Task: estimate the DFT (PBEsol) result for the ScHf₂Rh₄Zn(10-10) surface (R-3m) (slab thickness = 5.2 Å).
Answer: γ_surf 2.10 J/m2